Computed values

* benzotriazole adsorbed on bare α-Al2O3(0001), not dissociated, surface concentration 0.73E14 cm-2: rev-vdW-DF2//r²SCAN+rVV10 adsorption energy (negative if bound) -1.90 eV